compound  symmetry  case  method  result
Ge3Si3N8  P-6  -  PET-OMAD-S (machine-learned potential)  volume 11 Å³ per atom
alpha-LiSiNO  -  uniaxially strained by -3.6% along [010], zero transverse strain  DFT (PBE)  electron effective mass 0.49 electron masses
InScGaN3  P3m1  -  DFT (PBE)  density 6.561 g/cm³; mean distance to the nearest neighbour 2.232 Å; lattice constant a 3.203 Å; lattice constant c 7.733 Å; mean distance from the Ga site to its 6 nearest neighbours 2.198 Å
TaPb2AlO6  Pmm2  -  HSE06 hybrid DFT  calculated band gap 2.6 eV